Task: estimate the HSE06 on r2SCAN+rVV10 geometries result for polar orthorhombic (Pca21) HfO2 with Ca on 6.25% of the cation sites and Ta on 12.5% of the cation sites (stress-free, one quasi-random Hf26Ta4Ca2O64 cell, uniform polarization reversal with the polar and spacer layers swapping roles).
Answer: calculated E_g (at the transition state) 5.49 eV

Q: What does HSE06 on r2SCAN+rVV10 geometries give for Pca2₁ Hf0.5Zr0.5O2 with 3.12% Sr on cation sites, compensated by vacancies on 1.56% of O sites ((111) film with ε_xx = ε_yy = -1% in the film plane, one Zr16Hf15SrO63 SQS supercell, homogeneous reversal via space group Pbcm, O atoms traversing the cation planes)?
A: The calculated E_g (at the transition state) is 5.02 eV.

Task: estimate the HSE06 on r2SCAN+rVV10 geometries result for antipolar orthorhombic (Pbca) ZrO2 with Mg on 6.25% of the cation sites and Ta on 12.5% of the cation sites (stress-free, one quasi-random Zr26Ta4Mg2O64 cell) (remark: not checked against measurements).
Answer: calculated E_g (counting any defect levels) 4.79 eV

Task: estimate the HSE06 on r2SCAN+rVV10 geometries result for Ca-doped rock-salt BaO (4 Ca replacing Ba in 16 formula units) (SQS, no configurational averaging, zero stress, space group: P1) (remark: not checked against measurements).
Answer: calculated E_g 3.56 eV

Q: What does DFT-PBEsol give for tetragonal (P42/nmc) HfO2 with Al on 9.38% of the cation sites and V on 9.38% of the cation sites (stress-free, one quasi-random Hf26Al3V3O64 cell) (remark: not checked against measurements; the tetragonal cell is distorted, and is tetragonal only on average)?
A: The calculated E_g (counting any defect levels) is 2.04 eV.

Q: What does HSE06 on r2SCAN+rVV10 geometries give for ZB AlN containing 8.33% magnesium and 8.33% germanium (cation basis) (fully relaxed Al40Mg4Ge4N48 supercell, one special quasi-random structure) (remark: this method missed its lab check)?
A: The calculated E_g (counting any defect levels) is 3.65 eV.

Q: What does HSE06 on r2SCAN+rVV10 geometries give for charge-compensated Gd-doped tetragonal Hf0.75Zr0.25O2 (P42/nmc) with Gd on 6.25% of cation sites and vacancies on 1.56% of O sites (fully relaxed Hf23Zr7Gd2O63 supercell, one special quasi-random structure) (remark: not checked against measurements; 4f levels left out)?
A: The calculated E_g (counting any defect levels) is 5.82 eV.

Q: What does r2SCAN+rVV10 give for HfO2 (polar orthorhombic, No. 29) doped with Al and Mo on 12.5% and 6.25% of the cation sites respectively (fully relaxed Hf26Al4Mo2O64 supercell, one special quasi-random structure) (remark: not checked against measurements)?
A: The calculated E_g (counting any defect levels) is 2.05 eV.

Task: estimate the HSE06 on r2SCAN+rVV10 geometries result for orthorhombic antipolar HfO2 (space group No. 61, Pbca) containing yttrium on 6.25% of its cation sites and charge-balancing oxygen vacancies on 1.56% of its O sites (coherent with the (111) plane of the polar phase at -1% biaxial strain, in its own most stable orientation, one SQS supercell (Hf30Y2O63)) (remark: not checked against measurements).
Answer: calculated E_g (counting any defect levels) 5.49 eV

Q: What does DFT-PBEsol give for zinc and hafnium co-doped Al0.67Sc0.33N, rocksalt phase, at 8.33% and 8.33% of the cation sites, respectively (fully relaxed Al24Sc16Hf4Zn4N48 supercell, one special quasi-random structure) (remark: the same calculation in HSE06 missed its lab check)?
A: The calculated E_g (counting any defect levels) is 0.35 eV.

Task: estimate the r2SCAN+rVV10 result for bilayer GaS (parallel, AbbA BccB stacking) (ε_xx = ε_yy = +2%, atomic planes listed from the bottom, A/B/C for anions and a/b/c for cations) (remark: not checked against measurements).
Answer: calculated E_g 2.21 eV

Task: estimate the HSE06 on r2SCAN+rVV10 geometries result for Pca2₁ Hf0.5Zr0.5O2 with 6.25% Mg on cation sites, compensated by vacancies on 3.12% of O sites ((111) film, equibiaxial strain 0%, one SQS realization (Hf15Zr15Mg2O62), lowest unconstrained path found for polarization switching in 32 f.u.).
Answer: calculated E_g (at the transition state) 5.60 eV